Computed values

vanadium bromide VBr2 (P-3m1) by LDA+U (remark: not the ground state; doubtful) → directionally averaged hole effective mass (harmonic mean) 1.747 m_e
Ga4Al2P3As3 (P3m1), -0.5% uniaxial strain parallel to [11-20] by r2SCAN+D3(BJ) → directionally averaged hole effective mass (harmonic mean) 0.273 m_e
potassium copper niobium selenide KCu2NbSe4 (Ama2) by r2SCAN (remark: doubtful) → directionally averaged hole effective mass (harmonic mean) 0.959 m_e
ordered Al0.5Ga1.5O3 (Cm) by PW91 → directionally averaged hole effective mass (harmonic mean) 3.402 m_e
ordered AlP0.5As0.5 (P3m1), +2% uniaxial strain parallel to [0001] by LDA → directionally averaged hole effective mass (harmonic mean) 0.339 m_e, E(ε) − E(0) 3.684 meV per atom, uniaxial stress σ (positive in tension) 2.800 GPa
ordered Sc0.6In0.4N (R-3m), external pressure of 2 GPa by PBEsol → directionally averaged hole effective mass (harmonic mean) 0.398 m_e
CaAl2HfO6 (R32) by r2SCAN → directionally averaged hole effective mass (harmonic mean) 0.961 m_e
ordered Sn0.25Si0.75C (Amm2), +0.8% uniaxial strain parallel to [100] by PBEsol → directionally averaged hole effective mass (harmonic mean) 0.449 m_e, E(ε) − E(0) 0.829 meV per atom, uniaxial stress σ (positive in tension) 2.902 GPa
beta-tridymite SiO2 (P6_3/mmc), +2.4% uniaxial deformation along [11-20], cell otherwise fixed by r2SCAN (remark: doubtful) → directionally averaged hole effective mass (harmonic mean) 1.488 m_e
vanadium niobium oxide VNbO5 (Pm), ε_biax = +1.6% in the (001) plane by LDA → directionally averaged hole effective mass (harmonic mean) 2.058 m_e
potassium beryllium nitride KBeN (Cmce) by vdW-DF2 (remark: doubtful) → directionally averaged hole effective mass (harmonic mean) 1.268 m_e
bismuth indium gallium oxide BiInGa2O6 (P-3m1) by LDA → directionally averaged hole effective mass (harmonic mean) 1.925 m_e, modulus of rigidity (Hill average) 64.52 GPa, Hill Young's modulus EH 173.0 GPa, C11 241.5 GPa, C12 141.7 GPa
ordered Sn1.5Ge1.5N4 (C2) by PBE → directionally averaged hole effective mass (harmonic mean) 1.553 m_e
Cd2Sc2AlGaO8 (Pm), keeping the Mg2Sc2AlGaO8 lattice by PBEsol (remark: doubtful) → directionally averaged hole effective mass (harmonic mean) 2.551 m_e
indium gallium aluminum phosphide InGa2Al3P6 (Cm) by PBEsol → directionally averaged hole effective mass (harmonic mean) 0.280 m_e
yttrium scandium gallium nitride YScGaN3 (P3m1) by PBE → directionally averaged hole effective mass (harmonic mean) 0.648 m_e